We ran GGA-PBEsol on interstitially segregated H at the Σ3 (111)[1-10] STGB in bcc Mo (30-site bicrystal, 4.5 Å wide at its narrowest, GBs every 14 Å, one H atom per 0.17 nm² of GB, strained along the GB normal at 0 K with lateral lattice constants fixed, ε = 0 at the pristine bicrystal length, positive = tensile) (remark: not fully relaxed) and found that its normal stress (at 17.25% strain) is 21.3 GPa and its normal stress (at 18% strain) is 21.6 GPa. We ran RPBE on fcc Cu Σ5(310)[001] STGB (Sb on a host site at the boundary) (40-site bicrystal, 3.6 Å wide at its narrowest, GBs every 12 Å, one Sb atom per 0.20 nm² of GB, strained along the GB normal at 0 K with lateral lattice constants fixed, ε = 0 at the pristine bicrystal length, positive = tensile) and found that its normal stress (at 18% strain) is 11.4 GPa. When a perfect crystal of CsCl-type NiAl (strained in tension perpendicular to (111) at 0 K, lateral lattice vectors frozen, shear not allowed, minimal cell and hence no slip, tensile stress > 0) is calculated with GGA-PBEsol, the normal stress (at 0% strain) is 0.1 GPa, the normal stress (at 3% strain) is 9.1 GPa, the normal stress (at 6% strain) is 15.7 GPa, the normal stress (at 9% strain) is 20.2 GPa, the normal stress (at 12% strain) is 23.4 GPa and the normal stress (at 15% strain) is 25.6 GPa. When the Σ3 (111)[1-10] symmetric tilt grain boundary in fcc Rh (pulled along its normal at 0 K with the lateral lattice held, 12-site bicrystal 2.7 Å across at its narrowest with boundaries 13 Å apart, 450 eV cutoff, strain counted from the clean bicrystal's length, tension positive) is calculated with r²SCAN, the normal stress (at 14.25% strain) is 38.5 GPa. We ran GGA-PBEsol on interstitially segregated B at the Σ3 (111)[1-10] STGB in bcc W (30-site bicrystal, 4.5 Å wide at its narrowest, GBs every 14 Å, one B atom per 0.17 nm² of GB, strained along the GB normal at 0 K with lateral lattice constants fixed, ε = 0 at the pristine bicrystal length, positive = tensile) and found that its normal stress (at 18% strain) is 42.8 GPa, its normal stress (at 19.5% strain) is 44.2 GPa and its normal stress (at 20.25% strain) is 31.9 GPa. We ran GGA-PBEsol on the Σ5 (210)[001] symmetric tilt grain boundary in fcc Ir (loading along the GB normal at 0 K, no Poisson relaxation, 30-site bicrystal cell, narrowest dimension 3.9 Å, GB separation 13 Å, cutoff 450 eV, strain from clean bicrystal length L0, σ > 0 in tension) (remark: a rearranged structure's, as it has already given way in part) and found that its normal stress (at 9% strain) is 34.2 GPa and its normal stress (at 9.75% strain) is 35.9 GPa. We ran GGA-PBEsol on a perfect crystal of hcp Ru (strained in tension perpendicular to (10-12) at 0 K, lateral lattice vectors frozen, shear not allowed, minimal cell and hence no slip, tensile stress > 0) and found that its normal stress (at 0% strain) is -0.2 GPa, its normal stress (at 3% strain) is 16.9 GPa, its normal stress (at 6% strain) is 29.6 GPa, its normal stress (at 9% strain) is 38.1 GPa, its normal stress (at 12% strain) is 42.4 GPa and its normal stress (at 13.5% strain) is 42.8 GPa. We ran GGA-PBEsol on fcc Ag Σ5(310)[001] STGB (Ga on a host site at the boundary) (40-site bicrystal, 4.1 Å wide at its narrowest, GBs every 13 Å, one Ga atom per 0.27 nm² of GB, strained along the GB normal at 0 K with lateral lattice constants fixed, ε = 0 at the pristine bicrystal length, positive = tensile) and found that its normal stress (at 14.25% strain) is 11.3 GPa. We ran RPBE on a perfect crystal of C11b WSi2 (strained in tension perpendicular to (101) at 0 K, lateral lattice vectors frozen, shear not allowed, minimal cell and hence no slip, tensile stress > 0) and found that its normal stress (at 0% strain) is 0.2 GPa, its normal stress (at 3% strain) is 11.9 GPa, its normal stress (at 6% strain) is 21.1 GPa, its normal stress (at 9% strain) is 28.0 GPa, its normal stress (at 12% strain) is 32.9 GPa and its normal stress (at 15% strain) is 36.4 GPa. We ran r²SCAN on Bi substituting for Al at the Σ7 (321)[-111] symmetric tilt grain boundary in fcc Al (one Bi atom per 0.30 nm² of boundary, pulled along its normal at 0 K with the lateral lattice held, 52-site bicrystal 4.9 Å across at its narrowest with boundaries 14 Å apart, strain counted from the clean bicrystal's length, tension positive) and found that its normal stress (at 0% strain) is -3.2 GPa, its normal stress (at 3% strain) is 0.0 GPa, its normal stress (at 6% strain) is 2.1 GPa and its normal stress (at 9% strain) is 3.9 GPa. When Tl substituting for Au at the Σ7 (321)[-111] symmetric tilt grain boundary in fcc Au (44-site bicrystal, 5.1 Å wide at its narrowest, GBs every 12 Å, one Tl atom per 0.32 nm² of GB, strained along the GB normal at 0 K with lateral lattice constants fixed, ε = 0 at the pristine bicrystal length, positive = tensile) is calculated with RPBE (remark: a rearranged structure's, as it has already given way in part), the normal stress (at 6% strain) is 1.1 GPa, the normal stress (at 9% strain) is 2.8 GPa and the normal stress (at 12% strain) is 4.1 GPa. We ran RPBE on the Σ3 (111)[1-10] symmetric tilt grain boundary in CsCl-type IrAl (loading along the GB normal at 0 K, no Poisson relaxation, 32-site bicrystal cell, narrowest dimension 4.2 Å, GB separation 14 Å, cutoff 450 eV, strain from clean bicrystal length L0, σ > 0 in tension) and found that its normal stress (at 15.75% strain) is 25.2 GPa.